Computed values

Q: What does r2SCAN+rVV10 give for Sr2ScHfAs4 in P2/m?
A: The single-crystal elastic constant C44 is 53.5 GPa, the single-crystal elastic constant C55 is 53.0 GPa, the single-crystal elastic constant C66 is 39.6 GPa, the single-crystal elastic constant C15 is -22.6 GPa, the single-crystal elastic constant C25 is 23.2 GPa and the single-crystal elastic constant C35 is -0.3 GPa.